DFT results

Formula; System; Theory; Remark; Harmonic frequency [cm-1]; Harmonic frequency of the deuterated isotopologue (D replacing H) [cm-1]
amorphous SiO2 with a surface OH density of 4.1 nm⁻²; band of the Si-O stretch of OH bonded to Hf and Si (one mode per cell) at the reacting site after the step O-H* + O-Hf(OMe)3* → (O)2Hf(OMe)2* + MeOH (earlier: Hf(OMe)4 monomer binds at O-H and loses OMe as MeOH), 1.5 nm² cell; r2SCAN+rVV10; "such values missed their lab check in r2SCAN+rVV10; one small patch, and a learned potential made the glass; the product may have lower forms"; 829; 814